r2SCAN predicts that Ge_O (2-fold site) in ZnMoO4 [#13] (6.25% Ge) (remark: doubtful: differences from other cells or methods may come from unequal k-meshes, smearings or other settings) has a largest spin moment on one atom of 1.109 μB.
r2SCAN gives a neutral Na vacancy (site 1 of 2) in Na2LiTlCl6 [R3] (40-atom cell) (remark: doubtful: the cell's symmetry or starting geometry may have kept it from a lower structure) a largest spin moment on one atom of 0.149 μB.